First-principles data

1. Fe2AsPTe6, sheet: GGA-PBEsol largest single-site spin moment (m_max) 0.070 μB
2. Ag5In3 [P-3m1, No. 164], (11-20) face, d_slab = 7.8 Å: GGA-PBE mean density of states in a window of roughly ±0.2 eV centred on EF 0.333 states/eV per atom
3. Ga2TeSe [P63mc], sheet, 1 layer: HSE06@PBE (remark: doubtful) VBM depth below vacuum 5.43 eV
4. Al10As2Sb3P5 [Pm, No. 6]: GGA-PBEsol average nearest-neighbor distance around Sb (CN = 4) 2.598 Å, average nearest-neighbor distance around P (CN = 4) 2.410 Å